Simulation summary

Within r2SCAN meta-GGA, IrPSe in P213 is found to have an energy given off on taking up O2 of 4.65 eV per molecule and a mass that the first step takes up as O2 of 13.2 %.
Within r²SCAN+U, V2O3F in Amm2 is found to have a volume of 10 Å³/atom.